Formula  Space group  System  Theory  Remark  CBM effective mass [m_e]
mercury cadmium sulfide Hg₄CdS₅  I4̄m2  -  HSE06  -  0.07
rubidium gold chloride Rb₂AuCl  R3̄m  -  GAM  -  0.43
CuAu-ordered GaAlN₂  -  external pressure of 8 GPa  LDA  doubtful  0.38
yttrium scandium indium nitride Y₃Sc₂InN₆  P3m1  -  GGA-PBEsol  -  0.29
HgZn₄Se₄Te  Imm2  -  r²SCAN  -  0.09
InAl₃As₂Sb₂  R3m  -  HSE06  -  0.09
Al₅P₂AsSb₂  R3m  -  LDA  -  0.35
barium indium oxide BaIn₂O₄  P2₁/m  -  GGA-PBEsol  -  0.32